Calculated properties

When the (010) surface of HgCdTe2 (Cm) (ending in HgCdTe2 over HgCdTe2, from the bulk band edges) is calculated with r2SCAN+rVV10, the electron affinity (EA) is 4.86 eV.
When the (011) surface of CsReO4 (Pnma) (ending in Cs over O, from the bulk band edges) is calculated with DFT-r2SCAN, the electron affinity (EA) is 2.00 eV.